compound  symmetry  system  theory  remark  result
a free-standing (-111) film of 6 cation layers cut from monoclinic (P21/c) Hf0.5Zr0.5O2  -  Hf and Zr in alternate planes, with 2 H2O taken up on each face, doped with 2 Gd for Hf and 1 O vacancy per 44 Å² cell, dopants in the middle layers  r2SCAN+rVV10  not checked against measurements  average effective coordination number (ECN) of gadolinium atoms 6.5; mean gadolinium bond length ⟨d⟩ 2.292 Å; average Bader charge of Gd 2.11 e; nearest-neighbor Gd–Gd distance 3.59 Å; minimum distance between Gd and the oxygen vacancy 1.91 Å; average change in bond vectors far from the dopants 0.05 Å
Ni substituting for Sc at the Σ3 (112)[11̄0] symmetric tilt grain boundary in L1_2 Al₃Sc  -  substituting on the most open Sc site, one solute atom per 1.64 nm²  DFT-r2SCAN  not checked against measurements; the solute relaxes over 1 Å off that site  impurity segregation energy with respect to a substitutional lattice site in bulk Al₃Sc (negative if bound) -1.03 eV
zinc-blende CdTe  F-43m  Mo on Cd's site  r2SCAN+rVV10  this charge state isn't settled  Bader charge of the Mo atom in charge state +2 0.95 e; Bader charge of the Mo atom in charge state +1 0.90 e; Bader charge of the Mo atom in charge state 0 0.73 e
the gas-phase ligand exchange SiF4 + BBr3 → SiBrF3 + BBr2F  -  -  ωB97M-V//ωB97X-D3(BJ)  not checked against measurements  enthalpy change of the reaction at 298 K -9.0 kJ mol⁻¹; molar Gibbs energy change on reaction at 100 °C and a pressure of 1 bar -17.4 kJ mol⁻¹; molar Gibbs energy change on reaction at 200 °C and a pressure of 1 bar -19.7 kJ mol⁻¹; molar Gibbs energy change on reaction at 300 °C and a pressure of 1 bar -22.0 kJ mol⁻¹; molar Gibbs energy change on reaction at 400 °C and a pressure of 1 bar -24.3 kJ mol⁻¹
the reaction CH2CHC* → CHCHC* + H* on Al-terminated D023-ZrAl3(110)  -  -  r2SCAN+rVV10//rev-vdW-DF2  not checked against measurements  ΔEr (each adsorbed species calculated separately) 0.05 eV
gaseous Hf(GeH3)(NMe2)3  -  name: tris(dimethylamido)(germyl)hafnium  binary-encounter-Bethe (BEB) theory on G0W0 levels//ωB97X-D3(BJ)  not checked against measurements  total ionisation cross section σ_ion for 10 eV electrons 1.15 Å²; total ionisation cross section σ_ion for 12 eV electrons 3.19 Å²; total ionisation cross section σ_ion for 15 eV electrons 7.28 Å²; total ionisation cross section σ_ion for 20 eV electrons 15.5 Å²; total ionisation cross section σ_ion for 30 eV electrons 26.7 Å²; total ionisation cross section σ_ion for 50 eV electrons 35.0 Å²
Nd-doped monoclinic ZrO₂ (P21/c) with Nd on 6.25% of cation sites and charge-compensating vacancies on 1.56% of O sites  -  clamped to the polar phase's (111) plane at +2% biaxial strain, in its own lowest orientation, one quasi-random Zr30Nd2O63 cell  DFT-r2SCAN  not checked against measurements  film energy relative to the polar orthorhombic phase (Pca2_1) film -4.8 meV per formula unit
gaseous SnCl2(OH)  -  name: dichloro(hydroxo)tin  G0W0@ωB97X-D3(BJ)//ωB97X-D3(BJ)  not checked against measurements  negative of the energy of occupied level 13 relative to vacuum, counted from the highest, degenerate levels grouped 15.8 eV; negative of the energy of occupied level 14 relative to vacuum, counted from the highest, degenerate levels grouped 17.6 eV; negative of the energy of occupied level 15 relative to vacuum, counted from the highest, degenerate levels grouped 17.8 eV; negative of the energy of occupied level 16 relative to vacuum, counted from the highest, degenerate levels grouped 25.0 eV; negative of the energy of occupied level 17 relative to vacuum, counted from the highest, degenerate levels grouped 25.3 eV; negative of the energy of occupied level 18 relative to vacuum, counted from the highest, degenerate levels grouped 30.8 eV
Si–N bond-breaking reaction between OH⁻ and a cluster mimicking silicon nitride (Si(NH₂)₃-NH₂) under aqueous conditions  -  6 further explicit waters, etchant at 1 mol/L, associative path  ωB97M-V/C-PCM//B3LYP-D4  this method missed its lab check; the change with temperature is unreliable; ωB97M-V's Si-N barriers are far below those from measured etch rates  log10 of the Eyring rate constant per bond (s⁻¹) at 80 °C and 1 M etchant 0.8
Al2O3 on Al0.25Ga0.75N(0001)  -  Al atom (bonded to 1 H at 1.69 Å and 4 O at 1.80 to 1.88 Å; bonded to the added H; 1.7 Å into the amorphous Al2O3 from the interface at the Ga face (0001) of Al0.25Ga0.75N) at interstitial H (charge -1; 0.3 Å into the amorphous Al2O3 from the interface at the Ga face (0001) of Al0.25Ga0.75N) in a stack  DFT-HSE06  one small model of the interface; the glass has partly ordered  IAO-derived net atomic charge q(Al) in the ground state 1.28 e
Cl-covered Ge(001)-2×1  -  reaction SiH4(g) + Cl* → SiH3* + HCl(g) (exchange with a surface group; the two bonds swap partners) at a surface Sn atom next to Ge, 2.56 nm² cell  r2SCAN+rVV10  -  difference in zero-point energy between the transition state and the adsorbed state -0.09 eV; zero-point correction to ETS, with the separated reactants as the zero of energy -0.04 eV; ΔE_ZPE of adsorption, prior to reaction 0.05 eV; zero-point vibrational contribution to the energy of reaction, from isolated reactants to isolated products -0.01 eV
clean GaSb(110)  -  reaction As(CH3)3(g) → As(CH3)2* + CH3* (dissociative adsorption; As(CH3)2 goes to the Sb atom and CH3 to the Ga atom) at two bonded surface atoms (bare Ga and bare Sb), 1.58 nm² cell  r2SCAN+rVV10  not checked against measurements  adsorption energy of the reactant before it reacts (negative values mean binding) -1.13 eV; best-site reaction energy, separated reactants to product (best of the sites found) -1.02 eV
hexagonal NbB₂  P6/mmm  migration of the Ga interstitial  DFT-r2SCAN  -  magnetic moment of the gallium atom in the minimum-energy configuration 0 Bohr magnetons; ground-state relaxation volume 21.3 Å³; closest Ga-B contact in the lowest-energy structure 1.99 Å
oxygen-vacancy–nitrogen complex near the interface of an amorphous La₂O₃ film on amorphous SiO₂  -  0.5 Å into the amorphous La2O3 from interface 1  DFT-HSE06  one site in one model  net spin moment, q = -1 0.00 Bohr magnetons; shortest bond length of the N atom, to Si, charge state -1 1.636 Å; IAO-based partial atomic charge on N at total charge -1 -1.01 e
ligand redistribution ScBr₃(g) + SiCl(CH₃)₃(g) → ScBr₂Cl(g) + SiBr(CH₃)₃(g)  -  -  ωB97M-V//ωB97X-D3(BJ)  not checked against measurements  enthalpy change of the reaction at 298 K 3.8 kJ mol⁻¹; molar Gibbs energy change on reaction at 100 °C and a pressure of 1 bar -0.4 kJ mol⁻¹; molar Gibbs energy change on reaction at 200 °C and a pressure of 1 bar -1.6 kJ mol⁻¹; molar Gibbs energy change on reaction at 300 °C and a pressure of 1 bar -2.8 kJ mol⁻¹; molar Gibbs energy change on reaction at 400 °C and a pressure of 1 bar -4.1 kJ mol⁻¹
gaseous MoHCl3  -  name: trichlorohydridomolybdenum  binary-encounter-Bethe (BEB) theory on G0W0 levels//ωB97X-D3(BJ)  not checked against measurements  total ionisation cross section σ_ion for 70 eV electrons 15.5 Å²; total ionisation cross section σ_ion for 100 eV electrons 14.9 Å²; total ionisation cross section σ_ion for 200 eV electrons 11.6 Å²; total ionisation cross section σ_ion for 500 eV electrons 6.70 Å²; total ionisation cross section σ_ion for 1000 eV electrons 4.03 Å²
cubic GaAs  F4̄3m  copper on the gallium site at the undissociated screw dislocation, Burgers vector 1/2⟨110⟩, line along ⟨110⟩, core structure: glide set, reconstructed with a double period, one defect per 16.0 Å of line  HSE06 on r2SCAN geometries  not checked against measurements  thermodynamically stable defect charge state at the core, midgap Fermi level 0.00 e; ground-state charge of the defect in bulk material away from the dislocation, EF at the middle of the band gap -2 e; ε(0/-2) − E_VBM,bulk at the core 0.84 eV; ε(0/-1) − E_VBM in the bulk 0.12 eV; ε(-1/-2) − E_VBM in the bulk 0.49 eV
amorphous In-Ga-O with In:Ga = 1:5  -  O atom (bonded to 3 Ga; 2.64 Å from the defect) at interstitial H (charge +1; as a hydroxyl; nearest metals Ga at 2.5 Å, Ga at 2.6 Å, In at 2.7 Å, Ga at 3.2 Å and Ga at 3.4 Å)  LAK on r2SCAN geometries  such values missed their lab check; a learned potential made the glass; includes a lasting rearrangement of the glass  ¹⁷O C_Q 6.65 MHz
In₂O₃ in the amorphous phase  -  O atom (bonded to 3 In; 3.40 Å from the defect) at an O vacancy with one H 3.3 Å away (charge -1; as H on metal; the missing O was bonded to 3 In; the metals nearest to the vacant site are In at 1.4 Å, In at 1.9 Å, In at 2.3 Å, In at 3.1 Å and In at 3.8 Å)  HSE06 on r2SCAN geometries  such values missed their lab check; a learned potential made the glass; metals trap two of the electrons, and in HSE06 such forms are almost never as stable as charge +1  ¹⁷O C_Q 5.82 MHz
monoclinic HfO₂  -  (Hᵢ + Nb_Hf) complex, net spin 0 μB at charge +2 and 1 μB at charge +1, in a metastable form at charge +1  DD-r2SCAN  the pair isn't bound at some charges  offset ΔQ of the potential energy curve minima for charge states +2 and +1 1.34 amu^½ Å; largest single-atom relaxation between charge states +2 and +1 0.12 Å
bare Rh(111)  -  ordered monolayer of the phosphonic acid C4H11O3P (R-PO(OH)2 → RPO3H* + ½ H2, R = butyl), 4.02 molecules per nm², 1 per cell  optB88-vdW on rev-vdW-DF2 geometries  not checked against measurements; noisy by about 0.05 eV  substrate workfunction (WF) before SAM deposition 5.46 eV
the aqueous cleavage of the Si-O bond of Si(OH)2-O in the ring Si(OH)2O(SiH2O)4 (a cluster model of SiO2) by HF2⁻ with NH4⁺  -  3 further explicit waters, etchant at 1 mol/L, its parts already together, associative path  ωB97M-V/SMD//B3LYP-D4  this method missed its lab check  electronic energy change on forming the reactant complex from the isolated reactants -54.1 kJ mol⁻¹; Eel(TS1, Si-F formation) − Eel(separated reactants) -32.1 kJ mol⁻¹; electronic energy of the first intermediate (adduct) relative to the separated reactants -49.1 kJ mol⁻¹; TS2 electronic energy (H transfer, vs. free reactants) -44.1 kJ mol⁻¹; ΔEel(separated reactants → adduct IM2) -38.1 kJ mol⁻¹; electronic energy ΔE of the third TS (rupture of the Si–O bond) measured from the isolated reactants -34.1 kJ mol⁻¹
aqueous oxidation of the Si-Si bond of SiF-Si at a corner of a ten-atom cage cut from silicon and capped with H, as on a (111) face (a cluster model of silicon) by peracetic acid with HF  -  3 further explicit waters, etchant at 1 mol/L, its parts already together, multistep oxidation  ωB97M-V/SMD//B3LYP-D4  this method missed its lab check  gas-phase ΔEel part of the activation Gibbs energy at 25 °C 32.6 kJ mol⁻¹; continuum solvation contribution to ΔG‡ at 25 °C -3.8 kJ mol⁻¹; zero-point energy contribution to the Gibbs free energy of activation at 25 °C -1.4 kJ mol⁻¹; thermal enthalpy part of the Gibbs energy barrier at 25 °C -0.5 kJ mol⁻¹; entropic contribution (−TΔS‡) to the Gibbs free energy of activation at 25 °C 58.8 kJ mol⁻¹
CH₃OH(ads) → CH₃O(ads) + H(ads) on acetylacetonate-covered Ir(111) (1.9 ligands/nm²)  -  1.61 nm² cell, acac: acetylacetonate  RPBE//rev-vdW-DF2  not checked against measurements  ΔEr (each adsorbed species calculated separately) 0.18 eV
hexagonal MoTe₂ (2H, P63/mmc) with 6.25% F occupancy of the Te site (1.6×10²¹ F atoms/cm³)  -  bulk layered crystal, periodic array of neutral dopants, at the undoped r2SCAN+rVV10 lattice, site symmetry 3m, no spin-orbit coupling  LAK on r2SCAN+rVV10 geometries  not checked against measurements; another form is close in energy, and other methods may prefer it  E_K − Ec in the undoped host 0.172 eV; Ev − Ev,K (undoped host) 0.025 eV
one Y atom on free-standing monolayer 1T-TiS2 with one S vacancy in the upper face  -  -  r2SCAN+rVV10  this method missed its lab check  depth of the deepest binding site below the free-atom energy (positive if bound) 6.09 eV; ΔETS for atom permeation, referenced to the gas-phase atom -4.19 eV; energy at the most stable site relative to bulk Y -1.76 eV; ΔETS for passing through the sheet (ref. bulk Y) 0.14 eV; energy of the lowest-energy site referenced to the adatom on the pristine sheet 0.46 eV; ETS for penetration vs. adatom on the pristine sheet 2.36 eV
a shorted capacitor of tetragonal (P4mm) PbZr0.5Ti0.5O3 (001) between Rh-ended RhAl(001) electrodes  -  17 cation planes thick, ending in (Zr,Ti)O2, ordered alloy, CsCl-type RhAl strained to fit the film, abrupt single-domain model  TASK on r2SCAN+rVV10 geometries  not checked against measurements; the electrode is strained by up to 5.2%; carriers spilled into the film in r2SCAN+rVV10, so barriers and fields reflect a pinned band edge, not the interface  electric field across the film thickness (negative when opposing the polarisation) -4.9 MV/cm
hydroxylated α-Al₂O₃(0001) with 15.3 bridging OH/nm²  -  reaction O-H* + Sb(NMe2)3 → O-Sb(NMe2)2* + HNMe2 (first ligand exchange), 1.37 nm² cell  ωB97M-V//r2SCAN+rVV10  r2SCAN+rVV10 missed its lab check on barriers  activation barrier relative to the adsorbed state 0.81 eV; ΔETS with reactants at infinite separation as reference -0.14 eV; ΔE‡_rev (adsorbed products) 0.39 eV
the reaction CHNH2* → CNH2* + H* on Si-terminated Mo5Si3(110)  -  -  rev-vdW-DF2  this method missed its lab check  forward activation barrier from the adsorbed reactant 0.61 eV
Cl elimination from adsorbed SiBrCl to adsorbed SiBr on Si-terminated ZrSi₂(021) (lattice axes c < a < b)  -  -  harmonic transition-state theory on RPBE//rev-vdW-DF2  the saddle is mainly another motion than the bond's breaking  log10 k_fwd (s⁻¹) at 200 °C 9.2; log10 k_fwd (s⁻¹) at 300 °C 9.8; log10 k_fwd (s⁻¹) at 400 °C 10.1; log10 of the reverse reaction rate per site in s⁻¹ at unit coverages and 300 °C 2.9
cubic Mo₃Si  Pm3̄n  Cr3Si-type structure, in tension along [110], other stresses relaxed  DFT-r2SCAN  -  strain perpendicular to both the pulling direction and [001] at 15% axial extension -4.9 %; strain perpendicular to both the pulling direction and [001] at 17.5% axial extension -5.6 %
paratellurite (TeO₂)  -  Pd_Te center  DFT-HSE06  this charge state isn't settled  Pd–O nearest-neighbour bond length for charge -2 2.01 Å; off-center distance of the Pd dopant, charge state -2 0.57 Å; Pd–O nearest-neighbour bond length for charge -3 2.12 Å; off-center distance of the Pd dopant, charge state -3 0.63 Å; Pd–O nearest-neighbour bond length for charge -4 2.07 Å; off-center distance of the Pd dopant, charge state -4 1.03 Å